Calculated properties

* amorphous SiO2 with 4.1 OH per nm², reaction O-[C3H9Si]* + TaCl5 → O-TaCl4* + [C3H9Si]Cl at a full inhibitor layer of (dimethylamino)trimethylsilane (bound by SiMe3(NMe2) + H* → SiC3H9* + C2H7N; 2.8 per nm²), 1.45 nm² cell: r²SCAN+rVV10 (remark: an unconfirmed saddle; one patch of a glass that a learned potential made; the slab has a lower form) Bader net atomic charge of the reacting O at the saddle point -1.47 e, Bader net atomic charge of the reacting Si at the saddle point 2.85 e, Bader net atomic charge of the reacting Ta at the saddle point 2.72 e, Bader net atomic charge of the reacting Cl at the saddle point -0.60 e